DFT results

| formula | system | theory | ⟨d⟩ of the stretching bonds [Å] | Cartesian interatomic force constant along the bond [eV/Å²] | H···O hydrogen-bond length [Å] |
|---|---|---|---|---|---|
| hydroxylated α-cristobalite SiO₂(101) (single silanols, 4.9 OH/nm²) | band of the O-H stretch of weakly hydrogen-bonded OH bonded to Si (one mode per cell) at the reacting site before the step O-Ru(EtCp)* + N2H4 → O-Ru(NHNH2)* + EtCpH (earlier: Ru(EtCp)(dmpd) binds at O-H and loses dmpd as Hdmpd; dmpd = 2,4-dimethylpentadienyl), computational cell 1.6 nm² in area | r²SCAN+rVV10 | 0.969 | 46.7 | 2.31 |